Relaxed structures from a DFT study of interstitial H near the interface of amorphous HfO2 on amorphous SiO2

They can include metastable forms and reference structures, such as a clean host or a free molecule. Learned potentials proposed many of the starting structures, and made any amorphous part.

A periodic cell (HHf40O150Si35, charge -1), relaxed in r2SCAN:
226
Lattice="11 0 0 0 11 0 0 0 24.3671" pbc="T T T"
O 7.065 3.678 0.067
Si 8.021 2.356 0.186
Hf 8.059 7.33 0.183
Hf 3.355 10.771 0.194
O 1.269 3.238 0.564
O 0.87 8.729 0.634
O 7.037 1.241 0.889
Hf 4.352 7.601 0.884
O 9.337 2.77 1.082
O 1.673 0.293 1.231
Hf 10.613 4.573 1.158
O 6.268 7.999 1.22
O 9.056 8.689 1.417
Hf 10.853 10.432 1.44
O 8.743 5.779 1.475
Hf 7.281 10.083 1.475
O 3.524 9.303 1.823
O 4.005 0.903 1.852
O 9.005 0.132 1.997
Hf 2.247 2.096 2.108
O 0.648 5.845 2.288
O 3.444 6.697 2.433
O 4.142 3.373 2.508
Hf 5.659 1.957 2.696
O 0.156 1.277 2.915
O 5.879 10.823 2.92
O 7.399 2.973 2.969
O 0.203 9.135 3.028
Hf 9.251 1.849 3.161
O 9.831 4.087 3.23
Hf 7.925 4.938 3.223
Hf 1.614 7.609 3.192
O 7.547 9.131 3.296
O 1.464 3.409 3.412
Hf 9.334 8.272 3.433
Hf 3.76 10.443 3.479
O 5.999 5.466 3.598
Hf 4.027 5.098 3.652
O 2.552 0.977 3.931
O 8.348 6.65 4.288
O 8.24 0.56 4.422
Hf 0.383 4.956 4.354
O 10.933 7.1 4.424
O 2.826 8.721 4.355
O 5.357 1.718 4.623
O 2.192 5.966 4.56
Hf 6.72 10.089 4.867
Hf 1.132 1.903 5.054
O 10.042 2.309 5.179
O 4.734 10.162 5.177
O 3.867 3.88 5.279
O 9.268 9.082 5.329
O 7.698 4.413 5.439
O 6.19 8.152 5.432
O 4.504 6.264 5.525
Hf 6.583 6.209 5.69
O 1.297 3.851 5.82
O 0.349 0.157 5.908
O 10.196 5.315 6.049
Hf 4.133 8.352 6.069
Hf 9.277 0.251 6.16
Hf 4.463 2.238 6.342
Hf 9.909 7.335 6.268
Hf 9.141 3.586 6.63
Hf 2.768 5.163 6.551
O 2.446 1.65 6.66
O 7.305 10.623 6.729
O 8.083 6.814 7.04
O 2.823 9.67 7.083
O 8.421 1.794 7.169
O 0.525 8.061 7.177
O 3.18 7.001 7.424
O 4.891 0.576 7.472
O 5.933 2.903 7.591
Hf 0.925 10.123 7.593
O 10.945 3.203 7.933
O 3.456 3.745 7.899
O 5.082 8.751 7.85
O 9.77 10.211 7.852
O 1.283 5.481 8.039
O 5.848 5.79 8.019
Hf 6.75 0.973 8.208
Hf 1.797 2.34 8.495
O 8.734 4.255 8.532
O 0.519 0.818 8.751
Hf 1.699 7.353 8.796
Hf 3.91 10.331 8.791
Hf 7.777 6.078 8.918
H 2.1 10.465 9.054
Hf 5.085 4.032 9.234
O 9.787 6.54 9.215
Hf 10.787 4.676 9.254
Hf 4.903 7.381 9.285
O 3.321 1.389 9.434
O 3.196 8.45 9.611
O 0.449 8.948 9.572
O 6.107 10.492 9.583
O 8.373 1.223 9.671
O 6.927 7.632 9.788
Hf 9.927 10.933 9.793
O 3.776 5.797 9.9
O 5.937 2.256 10.056
O 6.812 4.713 10.208
O 1.357 3.546 10.259
O 1.041 6.263 10.506
Hf 7.919 3.016 10.583
O 9.01 9.28 10.643
O 9.83 3.702 10.9
Hf 10.398 7.74 10.857
O 3.962 3.656 11.019
Hf 6.999 9.384 10.975
O 3.853 10.593 11.216
O 10.712 0.832 11.329
Hf 4.181 1.657 11.324
O 5.096 8.329 11.266
Hf 2.578 5.075 11.442
Hf 0.261 2.59 11.877
O 8.99 6.645 11.884
Si 4.152 9.321 12.155
O 7.366 10.914 12.159
O 2.346 1.862 12.303
O 7.786 2.497 12.441
O 0.339 7.969 12.551
O 5.395 1.542 12.873
O 1.035 4.351 12.94
Si 6.969 1.211 13.023
O 3.469 5.93 12.997
O 7.253 8.211 12.966
O 2.91 8.721 13
Si 8.397 7.067 13.3
O 5.206 9.75 13.359
Si 1.852 1.45 13.824
O 0.341 1.982 13.801
O 1.94 10.88 14.032
Si 0.053 7.636 14.091
Si 6.154 8.689 14.117
O 9.649 4.167 14.249
O 7.713 5.874 14.151
O 9.449 7.815 14.295
Si 0.248 4.573 14.386
Si 4.314 6.063 14.356
O 5.349 7.331 14.408
Si 2.295 9.367 14.365
O 7.409 0.952 14.568
O 5.067 4.636 14.59
O 0.425 6.161 14.594
O 2.828 2.187 14.863
O 0.973 8.651 14.94
Si 8.413 4.778 15.125
O 7.024 9.413 15.279
O 3.394 9.322 15.554
O 7.228 3.833 15.741
O 3.465 6.307 15.738
Si 7.643 10.881 15.729
O 0.716 3.927 15.797
Si 5.61 3.933 15.952
O 9.192 10.926 16.248
O 4.955 2.478 16.268
Si 3.403 2.025 16.36
O 9.151 5.467 16.391
O 0.297 1.466 16.828
O 3.102 0.54 16.895
O 6.82 0.305 17.048
Si 3.359 9.965 17.032
Si 0.893 2.979 17.086
O 5.077 4.847 17.205
Si 4.21 6.23 17.183
O 2.497 2.948 17.343
Si 10.005 0.681 17.442
O 5.33 7.375 17.42
O 4.764 9.854 17.739
Si 8.957 5.744 17.961
O 2.362 9.112 17.978
O 9.145 1.834 18.225
O 7.651 6.602 18.184
Si 6.168 10.404 18.197
O 3.107 6.516 18.336
O 0.159 3.5 18.444
O 10.227 6.555 18.52
O 7.02 9.07 18.549
Si 6.455 7.55 18.572
O 10.399 10.614 18.604
O 8.713 4.366 18.763
Si 2.611 7.907 19.046
Si 9.691 3.127 19.05
O 5.975 0.303 19.503
O 1.235 7.619 19.777
Si 10.692 7.237 19.903
O 5.914 7.12 20.04
Si 9.906 10.218 20.106
O 3.669 8.393 20.188
O 9.88 8.607 20.22
O 8.425 10.783 20.396
Si 7.03 0.53 20.687
O 9.69 2.885 20.664
O 7.222 2.115 20.814
O 10.498 6.17 21.112
Si 4.742 7.552 21.076
O 10.893 10.892 21.201
Si 8.386 2.87 21.638
O 3.956 6.267 21.668
O 7.838 4.34 22.01
O 6.367 10.958 22.029
O 5.441 8.485 22.222
O 0.979 1.857 22.614
Si 0.418 0.317 22.668
O 2.611 4.099 22.749
O 5.225 4.22 22.653
Si 10.674 6.554 22.685
O 1.03 7.498 22.673
Si 3.892 5.133 22.849
O 8.587 2.055 23.039
Si 6.176 9.708 23.003
O 1.721 10.266 22.963
Si 6.707 4.628 23.153
O 9.424 7.414 23.162
Si 2.011 2.776 23.494
O 6.776 6.158 23.573
Si 1.607 8.674 23.587
O 10.793 5.291 23.7
O 3.215 8.61 23.817
O 7.541 9.315 23.776
O 10.446 0.005 23.89
O 3.173 1.758 23.981
O 3.936 5.919 24.248
O 5.305 10.244 24.276

A periodic cell (HHf40O150Si35, net moment 1 μB), relaxed in r2SCAN:
226
Lattice="11 0 0 0 11 0 0 0 24.3671" pbc="T T T"
O 7.054 3.636 0.145
Si 8.061 2.342 0.229
Hf 8.025 7.369 0.177
Hf 3.265 10.754 0.299
O 1.162 3.285 0.568
O 0.849 8.603 0.561
O 7.113 1.187 0.942
Hf 4.341 7.596 0.934
O 9.364 2.791 1.119
Hf 10.601 4.654 1.15
O 8.709 5.732 1.338
O 6.255 8.076 1.295
Hf 10.807 10.216 1.278
O 1.509 0.28 1.383
O 9.04 8.675 1.494
Hf 7.339 10.082 1.571
O 3.949 0.871 1.912
O 3.444 9.294 1.87
O 9.187 0.171 2.073
Hf 2.264 2.204 2.123
O 0.499 6.016 2.33
O 4.279 3.299 2.419
O 3.377 6.721 2.463
Hf 5.713 1.897 2.665
O 5.851 10.781 2.905
O 7.448 2.918 2.968
Hf 7.828 4.921 3.021
O 0.207 9.12 3.043
O 0.34 1.863 3.167
Hf 9.322 1.913 3.197
O 1.941 3.95 3.151
O 9.804 4.161 3.244
Hf 1.624 7.63 3.257
O 5.905 5.461 3.411
O 7.652 9.276 3.442
Hf 3.82 4.967 3.531
Hf 3.671 10.488 3.525
Hf 9.376 8.315 3.599
O 2.582 1.122 3.998
O 8.246 6.648 4.064
Hf 0.357 5.025 4.326
O 2.762 8.802 4.429
O 8.283 0.596 4.478
O 5.495 1.668 4.632
O 2.153 6.066 4.639
O 10.893 7.1 4.602
Hf 6.655 10.242 4.92
Hf 1.092 1.902 5.17
O 4.66 10.249 5.205
O 9.96 2.334 5.294
O 3.95 3.936 5.285
O 7.509 4.428 5.297
Hf 6.52 6.322 5.351
O 6.149 8.284 5.384
O 4.493 6.356 5.507
O 9.35 8.985 5.568
O 1.31 3.856 5.68
O 0.301 0.167 5.941
O 10.128 5.216 6.071
Hf 4.114 8.423 6.101
Hf 9.2 0.366 6.266
Hf 4.531 2.248 6.292
Hf 8.857 3.647 6.495
Hf 2.813 5.206 6.519
Hf 9.9 7.222 6.48
O 2.547 1.728 6.639
O 7.333 10.623 6.802
O 7.927 6.686 6.911
O 2.785 9.734 7.083
O 8.281 1.86 7.186
O 0.503 8.045 7.381
O 4.902 0.6 7.454
O 3.204 7.016 7.481
Hf 0.879 10.054 7.498
O 5.918 2.931 7.641
O 3.423 3.806 7.936
O 1.236 5.462 7.915
O 5.032 8.859 7.876
O 0.104 2.883 8.038
O 9.93 10.57 8.116
O 5.644 5.795 8.24
Hf 6.703 0.988 8.361
Hf 1.978 2.283 8.547
O 8.75 4.268 8.457
O 1.713 0.27 8.842
Hf 7.654 6.088 8.843
Hf 3.817 10.509 8.827
Hf 1.754 7.206 8.918
O 9.726 6.587 9.011
Hf 10.797 4.551 9.105
Hf 5.075 3.989 9.253
Hf 4.803 7.473 9.264
O 3.676 1.623 9.493
O 3.064 8.662 9.547
O 8.376 1.46 9.66
O 6.887 7.708 9.693
O 5.835 10.62 9.701
O 0.528 8.895 9.812
O 3.4 6.075 9.975
Hf 9.505 10.848 10.036
O 6.032 2.354 10.149
O 6.825 4.79 10.221
O 1.428 3.506 10.26
O 0.84 6.069 10.445
H 1.171 9.337 10.389
Hf 7.964 3.157 10.625
O 9.906 3.779 10.842
O 9.025 9.026 10.818
Hf 10.252 7.44 10.907
Hf 6.952 9.394 10.928
O 10.812 0.873 11.049
O 4.024 3.794 11.088
O 4.995 8.386 11.187
O 3.703 10.703 11.289
Hf 4.263 1.744 11.426
Hf 2.502 5.065 11.502
Hf 0.272 2.593 11.819
O 8.906 6.411 11.942
O 7.707 10.962 11.973
Si 4.118 9.392 12.126
O 2.384 1.957 12.336
O 7.988 2.523 12.466
O 0.389 7.723 12.489
O 5.62 1.471 12.81
Si 7.208 1.178 12.937
O 7.224 8.145 12.903
O 0.943 4.346 12.961
O 2.936 8.738 13.011
O 3.358 5.926 13.069
O 5.298 9.78 13.234
Si 8.341 7.006 13.319
O 0.292 1.9 13.713
Si 1.831 1.464 13.815
O 1.982 10.894 13.997
Si 0.061 7.577 14.055
Si 6.143 8.662 14.055
O 7.635 5.896 14.248
O 9.452 7.799 14.197
O 9.582 4.188 14.276
Si 0.181 4.568 14.417
Si 4.251 6.074 14.392
O 5.267 7.361 14.359
Si 2.296 9.381 14.365
O 7.589 0.829 14.469
O 5.021 4.652 14.618
O 0.397 6.144 14.686
O 0.939 8.669 14.847
O 2.759 2.199 14.895
Si 8.35 4.765 15.175
O 7.034 9.344 15.221
O 3.366 9.323 15.577
Si 7.671 10.801 15.684
O 7.175 3.792 15.752
O 0.65 3.867 15.794
O 3.449 6.332 15.795
Si 5.562 3.929 15.973
O 4.898 2.477 16.279
O 9.181 10.834 16.296
Si 3.351 2.021 16.386
O 9.081 5.445 16.44
O 0.258 1.435 16.829
O 6.754 0.273 16.922
O 3.069 0.529 16.91
Si 0.842 2.949 17.101
Si 3.34 9.959 17.066
O 5.062 4.843 17.236
Si 4.218 6.24 17.226
O 2.443 2.936 17.37
O 5.354 7.378 17.422
Si 9.987 0.635 17.461
O 4.737 9.861 17.799
Si 8.913 5.707 18.013
O 2.352 9.098 18.012
Si 6.173 10.422 18.149
O 9.117 1.776 18.26
O 7.64 6.594 18.295
O 3.146 6.527 18.404
O 0.107 3.469 18.455
O 10.211 6.502 18.528
O 7.037 9.095 18.51
Si 6.452 7.582 18.595
O 10.416 10.572 18.607
O 8.66 4.317 18.792
Si 9.649 3.086 19.074
Si 2.596 7.904 19.096
O 6.066 0.365 19.431
O 1.202 7.584 19.772
Si 10.66 7.212 19.897
O 5.879 7.202 20.063
Si 9.925 10.192 20.106
O 9.852 8.584 20.219
O 3.602 8.398 20.287
O 8.475 10.805 20.443
Si 7.057 0.531 20.676
O 9.675 2.872 20.695
O 7.214 2.115 20.873
O 10.431 6.163 21.117
Si 4.718 7.566 21.133
O 10.978 10.846 21.156
Si 8.383 2.868 21.684
O 3.976 6.251 21.726
O 6.348 10.916 21.973
O 7.836 4.332 22.095
O 5.434 8.462 22.3
Si 0.437 0.29 22.632
O 0.982 1.833 22.627
O 1.016 7.523 22.573
O 5.217 4.191 22.733
Si 10.649 6.59 22.667
O 2.606 4.085 22.796
Si 3.89 5.119 22.907
Si 6.121 9.747 23.031
O 1.743 10.261 23.008
O 8.606 2.049 23.083
Si 6.696 4.604 23.231
O 9.412 7.463 23.181
Si 1.943 2.796 23.544
Si 1.634 8.629 23.534
O 10.818 5.353 23.697
O 6.743 6.139 23.657
O 10.407 10.923 23.794
O 3.215 8.562 23.851
O 7.48 9.376 23.852
O 3.048 1.8 24.194
O 5.18 10.335 24.217
O 3.929 5.901 24.315

A periodic cell (HHf40O150Si35, charge -1), relaxed in r2SCAN:
226
Lattice="11 0 0 0 11 0 0 0 24.3671" pbc="T T T"
O 7.042 3.688 0.069
Si 7.996 2.367 0.188
Hf 8.06 7.334 0.197
Hf 3.341 10.772 0.192
O 1.259 3.233 0.559
O 0.831 8.732 0.605
O 7.013 1.252 0.904
Hf 4.351 7.609 0.898
O 9.314 2.783 1.079
O 1.662 0.28 1.209
Hf 10.607 4.584 1.154
O 6.268 7.999 1.248
O 9.046 8.7 1.431
Hf 10.832 10.435 1.413
O 8.748 5.792 1.489
Hf 7.261 10.075 1.49
O 3.982 0.905 1.856
O 3.462 9.282 1.856
O 8.989 0.136 1.983
Hf 2.214 2.076 2.097
O 0.688 5.828 2.267
O 4.16 3.386 2.531
O 3.465 6.708 2.457
Hf 5.648 1.961 2.701
O 0.146 1.305 2.837
O 5.832 10.8 2.919
O 7.383 3.003 2.968
O 0.219 9.162 3.017
Hf 9.245 1.862 3.128
O 9.836 4.099 3.227
Hf 7.928 4.957 3.245
Hf 1.635 7.628 3.194
O 7.549 9.154 3.325
O 1.477 3.389 3.428
Hf 9.354 8.319 3.449
Hf 3.728 10.44 3.493
O 6.012 5.521 3.615
Hf 4.049 5.107 3.679
O 2.516 0.962 3.918
Hf 0.425 4.966 4.321
O 8.369 6.689 4.333
O 8.199 0.583 4.385
O 10.94 7.099 4.373
O 2.776 8.736 4.431
O 5.361 1.688 4.631
O 2.223 5.967 4.565
Hf 6.663 10.126 4.858
Hf 1.139 1.927 5.058
O 10.049 2.287 5.146
O 4.67 10.179 5.219
O 3.898 3.884 5.301
O 7.688 4.44 5.415
O 6.157 8.184 5.433
O 9.312 9.1 5.358
O 4.526 6.276 5.585
Hf 6.592 6.248 5.711
O 0.301 0.128 5.799
O 1.304 3.865 5.827
O 10.219 5.293 5.982
Hf 9.217 0.298 6.129
Hf 4.128 8.36 6.127
Hf 9.852 7.272 6.224
Hf 4.46 2.223 6.356
O 2.458 1.662 6.62
Hf 9.14 3.602 6.56
Hf 2.778 5.142 6.595
O 7.293 10.629 6.702
O 8.341 1.851 7.067
O 8.073 6.809 7.075
O 0.453 7.996 7.157
O 3.131 7.026 7.396
O 2.736 9.709 7.385
Hf 0.757 10.037 7.406
O 4.865 0.559 7.508
O 5.933 2.896 7.604
O 3.476 3.697 7.934
O 5.084 8.714 7.88
O 9.756 10.397 7.917
O 10.988 3.047 7.987
O 1.297 5.481 8.045
O 5.879 5.789 8.122
Hf 6.76 1.002 8.194
O 8.872 4.352 8.373
Hf 1.848 2.297 8.512
O 0.84 0.563 8.707
Hf 1.726 7.389 8.806
Hf 4.023 10.334 8.931
Hf 7.829 6.027 8.996
Hf 10.805 4.65 9.236
Hf 5.204 4.005 9.281
O 9.825 6.555 9.262
Hf 4.968 7.382 9.376
O 8.348 1.113 9.493
O 3.309 1.246 9.486
O 0.518 8.969 9.542
O 6.09 10.427 9.549
O 3.243 8.464 9.679
O 7.009 7.647 9.831
Hf 10.101 0.082 9.897
O 3.835 5.8 9.934
O 5.965 2.168 10.095
O 1.385 3.525 10.238
O 6.989 4.554 10.178
O 1.099 6.286 10.509
O 9.15 9.436 10.721
Hf 8.071 2.732 10.792
H 0.704 0.821 10.917
O 9.836 3.842 10.882
Hf 10.44 7.773 10.852
O 4.002 3.631 10.983
Hf 7.102 9.437 10.964
O 5.197 8.354 11.319
O 3.901 10.568 11.253
O 9.628 1.395 11.435
Hf 4.208 1.654 11.364
Hf 2.571 5.027 11.411
Hf 0.229 2.494 11.83
O 9.003 6.747 11.89
O 7.173 0.042 12.1
Si 4.219 9.311 12.211
O 2.405 1.902 12.321
O 0.382 8 12.546
O 7.496 2.616 12.636
O 0.977 4.261 12.909
O 3.434 5.881 12.983
O 7.303 8.3 13.011
O 2.982 8.657 13.027
Si 6.797 1.238 13.132
O 5.209 1.507 13.052
Si 8.431 7.131 13.324
O 5.21 9.756 13.455
O 0.33 1.778 13.703
Si 1.889 1.414 13.797
O 2.094 10.85 14.002
Si 0.1 7.642 14.082
O 9.615 4.157 14.232
O 7.737 5.929 14.154
Si 6.159 8.668 14.162
Si 0.215 4.557 14.343
Si 4.293 6.043 14.328
O 9.504 7.849 14.316
O 5.358 7.289 14.355
Si 2.374 9.334 14.383
O 0.438 6.141 14.539
O 7.34 0.858 14.608
O 5.038 4.618 14.577
O 2.756 2.204 14.89
O 1.034 8.636 14.941
Si 8.393 4.788 15.11
O 7.001 9.337 15.378
O 3.437 9.287 15.607
O 0.673 3.885 15.748
O 7.201 3.854 15.73
O 3.45 6.32 15.708
Si 7.596 10.824 15.791
Si 5.582 3.938 15.945
O 4.92 2.488 16.276
O 9.147 10.899 16.286
Si 3.368 2.03 16.366
O 9.141 5.455 16.386
O 0.256 1.452 16.829
O 3.089 0.535 16.889
O 6.766 0.283 17.094
Si 0.851 2.97 17.062
Si 3.339 9.965 17.068
O 5.051 4.865 17.19
Si 4.184 6.249 17.158
O 2.451 2.943 17.35
O 5.303 7.397 17.402
Si 9.97 0.672 17.458
O 4.703 9.86 17.856
Si 8.921 5.739 17.952
O 2.306 9.123 17.988
O 9.11 1.826 18.241
O 7.611 6.598 18.157
O 3.079 6.533 18.31
Si 6.127 10.397 18.26
O 0.11 3.512 18.41
O 10.181 6.557 18.524
Si 6.42 7.545 18.566
O 6.988 9.063 18.588
O 10.368 10.608 18.62
O 8.668 4.366 18.76
Si 9.656 3.133 19.043
Si 2.574 7.909 19.041
O 5.957 0.3 19.564
O 1.203 7.598 19.772
Si 10.658 7.232 19.905
O 5.87 7.101 20.027
Si 9.885 10.215 20.122
O 3.627 8.39 20.192
O 9.856 8.605 20.237
O 8.411 10.784 20.442
Si 7.021 0.541 20.733
O 9.675 2.902 20.661
O 7.21 2.129 20.829
O 10.468 6.167 21.116
Si 4.714 7.56 21.071
O 10.895 10.893 21.193
Si 8.378 2.889 21.644
O 3.932 6.285 21.687
O 7.832 4.359 22.018
O 6.361 10.991 22.088
O 5.43 8.507 22.2
O 0.98 1.863 22.601
Si 0.419 0.324 22.655
O 5.216 4.241 22.651
Si 10.666 6.558 22.683
O 1.029 7.495 22.657
O 2.606 4.108 22.761
Si 3.881 5.147 22.862
O 8.571 2.069 23.044
Si 6.164 9.706 23.018
O 1.718 10.269 22.953
Si 6.697 4.645 23.156
O 9.426 7.423 23.179
Si 2.007 2.778 23.49
O 6.768 6.174 23.584
Si 1.595 8.675 23.575
O 10.787 5.293 23.695
O 3.2 8.614 23.83
O 7.529 9.308 23.788
O 10.437 0.023 23.871
O 3.167 1.753 23.972
O 3.932 5.928 24.265
O 5.291 10.207 24.309

A periodic cell (HHf40O150Si35, charge -1), relaxed in r2SCAN:
226
Lattice="11 0 0 0 11 0 0 0 24.3671" pbc="T T T"
O 7.054 3.673 0.075
Si 8.007 2.351 0.193
Hf 8.05 7.336 0.192
Hf 3.342 10.779 0.21
O 1.255 3.246 0.577
O 0.833 8.734 0.63
O 7.024 1.237 0.905
Hf 4.336 7.608 0.9
O 9.321 2.769 1.09
O 1.658 0.284 1.244
Hf 10.591 4.586 1.159
O 6.253 8.006 1.24
O 9.028 8.686 1.448
Hf 10.833 10.434 1.446
O 8.726 5.778 1.484
Hf 7.256 10.079 1.501
O 3.976 0.909 1.876
O 3.491 9.299 1.859
O 8.985 0.125 2.012
Hf 2.209 2.087 2.123
O 0.645 5.836 2.29
O 4.132 3.383 2.53
O 3.43 6.707 2.452
Hf 5.636 1.964 2.717
O 0.134 1.293 2.886
O 5.838 10.813 2.938
O 7.375 2.992 2.978
O 0.197 9.141 3.041
Hf 9.233 1.857 3.155
O 9.811 4.09 3.239
Hf 7.91 4.954 3.243
Hf 1.613 7.616 3.22
O 7.531 9.149 3.344
O 1.454 3.4 3.441
Hf 9.325 8.3 3.467
Hf 3.726 10.45 3.506
O 5.983 5.487 3.635
Hf 4.01 5.104 3.676
O 2.519 0.981 3.954
Hf 0.379 4.951 4.346
O 8.345 6.666 4.311
O 8.198 0.579 4.418
O 10.915 7.088 4.418
O 2.775 8.743 4.433
O 5.335 1.71 4.639
O 2.177 5.968 4.567
Hf 6.67 10.118 4.89
Hf 1.134 1.929 5.102
O 10.025 2.304 5.191
O 4.677 10.192 5.228
O 3.868 3.895 5.302
O 9.3 9.088 5.382
O 7.672 4.424 5.454
O 4.461 6.31 5.539
O 6.142 8.176 5.467
Hf 6.53 6.218 5.716
O 1.28 3.87 5.835
O 0.315 0.142 5.867
O 10.177 5.278 6.041
Hf 4.116 8.388 6.141
Hf 9.232 0.277 6.157
Hf 9.89 7.28 6.257
Hf 4.436 2.235 6.368
Hf 9.112 3.588 6.611
Hf 2.746 5.172 6.582
O 2.431 1.674 6.685
O 7.31 10.615 6.737
O 8.064 6.817 7.028
O 8.352 1.824 7.124
O 0.505 8.029 7.144
O 2.769 9.762 7.368
O 4.921 0.575 7.504
O 3.192 7.031 7.459
Hf 0.783 10.041 7.485
O 5.911 2.924 7.583
O 3.432 3.728 7.906
O 5.085 8.777 7.899
O 9.793 10.441 7.946
O 10.957 3.058 7.995
O 1.232 5.537 7.976
O 5.838 5.804 7.982
Hf 6.776 1.014 8.225
O 8.695 4.198 8.549
Hf 1.816 2.285 8.617
Hf 1.736 7.359 8.844
O 0.966 0.463 8.942
Hf 7.791 6.096 8.901
Hf 4.044 10.369 8.929
Hf 5.058 4.057 9.219
O 9.794 6.521 9.174
Hf 10.848 4.638 9.275
Hf 4.889 7.374 9.333
O 3.431 1.35 9.484
O 0.53 8.918 9.523
O 8.479 1.321 9.649
O 6.148 10.501 9.566
O 6.938 7.64 9.742
O 3.225 8.518 9.681
O 3.735 5.809 9.886
Hf 10.134 0.144 9.955
O 6.026 2.299 10.018
O 1.512 3.708 10.067
O 6.771 4.795 10.198
Hf 7.952 3.142 10.42
H 10.955 1.919 10.473
O 1.035 6.272 10.507
O 9.077 9.337 10.516
Hf 10.394 7.768 10.802
O 9.77 3.881 10.931
Hf 7.109 9.364 10.92
O 4.02 3.665 11.009
O 3.974 10.604 11.224
O 5.166 8.327 11.281
Hf 4.264 1.696 11.398
Hf 2.481 4.957 11.451
O 8.975 6.699 11.828
O 10.182 0.423 11.922
O 7.341 10.883 12.115
Si 4.218 9.318 12.168
O 2.527 1.795 12.347
Hf 10.36 2.313 12.283
O 8.185 2.369 12.36
O 0.334 8.007 12.496
O 5.643 1.746 12.839
O 0.966 4.186 12.866
Si 7.147 1.208 12.977
O 3.419 5.871 13.004
O 7.28 8.221 12.958
O 2.951 8.724 12.978
Si 8.424 7.074 13.273
O 5.224 9.767 13.401
Si 1.913 1.443 13.792
O 0.388 1.913 13.924
Si 0.081 7.616 14.027
O 1.96 10.865 14.047
O 7.781 5.835 14.095
Si 6.175 8.678 14.112
O 9.663 4.046 14.22
Si 0.286 4.507 14.324
Si 4.307 6.044 14.325
O 9.481 7.8 14.273
O 5.364 7.309 14.36
Si 2.327 9.355 14.351
O 7.587 0.921 14.515
O 0.414 6.105 14.459
O 5.085 4.629 14.573
O 2.852 2.182 14.876
O 1.027 8.578 14.904
Si 8.441 4.739 15.094
O 7.067 9.393 15.268
O 3.413 9.313 15.556
O 7.245 3.809 15.7
O 3.484 6.303 15.723
Si 7.704 10.853 15.709
O 0.726 3.94 15.783
Si 5.624 3.927 15.934
O 4.969 2.48 16.282
O 9.231 10.886 16.283
Si 3.414 2.025 16.369
O 9.182 5.43 16.356
O 0.31 1.473 16.84
O 3.115 0.54 16.913
O 6.826 0.309 16.984
Si 3.374 9.964 17.031
Si 0.903 2.99 17.076
O 5.118 4.858 17.185
Si 4.236 6.233 17.161
O 2.505 2.956 17.346
O 5.347 7.389 17.396
Si 10.035 0.674 17.461
O 4.782 9.857 17.74
Si 8.965 5.731 17.927
O 2.379 9.106 17.976
O 7.662 6.602 18.128
O 9.155 1.821 18.235
Si 6.196 10.413 18.155
O 3.139 6.51 18.323
O 0.154 3.514 18.429
O 10.228 6.541 18.509
Si 6.479 7.563 18.538
O 7.057 9.08 18.499
O 10.44 10.62 18.628
O 8.704 4.359 18.734
Si 9.692 3.13 19.043
Si 2.627 7.894 19.035
O 6.022 0.312 19.464
O 1.249 7.584 19.757
Si 10.702 7.223 19.891
O 5.943 7.151 20.017
Si 9.926 10.212 20.117
O 3.675 8.383 20.186
O 9.904 8.6 20.214
O 8.442 10.768 20.408
Si 7.045 0.519 20.678
O 9.686 2.903 20.661
O 7.229 2.104 20.818
O 10.495 6.171 21.112
Si 4.761 7.55 21.062
O 10.9 10.889 21.22
Si 8.384 2.872 21.641
O 3.985 6.258 21.655
O 7.828 4.339 22.015
O 6.359 10.941 22.009
O 5.441 8.475 22.229
O 0.971 1.871 22.625
Si 0.414 0.33 22.683
O 5.219 4.215 22.67
Si 10.664 6.565 22.683
O 1.02 7.513 22.669
O 2.607 4.109 22.763
Si 3.893 5.14 22.852
O 8.581 2.057 23.045
Si 6.167 9.708 23.006
O 1.716 10.28 22.982
Si 6.702 4.625 23.163
O 9.412 7.421 23.168
Si 2.003 2.788 23.507
O 6.773 6.155 23.587
Si 1.59 8.684 23.596
O 10.783 5.304 23.703
O 3.196 8.619 23.842
O 7.527 9.321 23.795
O 10.436 0.022 23.902
O 3.159 1.762 23.996
O 3.93 5.937 24.247
O 5.288 10.246 24.274
